DFT results

With DFT-PBE, we obtain for MnFe3Pd2Ni2 in P4mm a magnetization M of 1.76 Bohr magnetons per atom.
Calculations on K₂SeBr₆ in No. 225 with HSE06@PBE yield a calculated minimum direct energy gap of 2.753 eV.